Within PBEsol on HSE06 geometries, the Ca_Ga–Ca_Ga pair in wurtzite gallium(III) nitride (P6_3mc, #186) (charge -1, spin 1/2, about Cs symmetry, nucleus: Ca with 4 N at 2.20 to 2.24 Å, part of the defect, 2.24 Å from the atom with the most spin) is found to have a quadrupole coupling eQVzz/h of ⁴³Ca of -2.46 MHz and a net spin on the atom (in its Voronoi cell) of 0.034 electrons.

Within PBEsol on HSE06 geometries, Ca on Ga's site next to Cl on O's site in β-Ga2O3 (C2/m) (charge +2, spin 1, on the Ga site with 4 O at a mean 1.84 Å and the O site with 3 Ga at a mean 1.91 Å, about C1 symmetry, nucleus: Ca with 6 O at 2.11 to 2.58 Å and 1 Cl at 2.60 Å, part of the defect, 2.18 Å from the atom with the most spin) is found to have a quadrupole coupling eQVzz/h of ⁴³Ca of -3.87 MHz and a net spin on the atom (in its Voronoi cell) of 0.014 electrons.

Ca on Al's site next to Ge on Al's site in α-Al2O3 (R-3c) (charge +2, spin 1, about C1 symmetry, nucleus: Ca with 6 O at 2.07 to 2.35 Å, part of the defect, 4.13 Å from the atom with the most spin) was studied in HSE, where its quadrupole coupling eQVzz/h of ⁴³Ca equals 4.34 MHz, its field-gradient asymmetry η equals 0.78, its net spin on the atom (in its Voronoi cell) equals 0.029 electrons, its net s spin on the atom (in its PAW sphere) equals 0.008 electrons, its net p spin on the atom (in its PAW sphere) equals 0.010 electrons and its net d spin on the atom (in its PAW sphere) equals 0.017 electrons.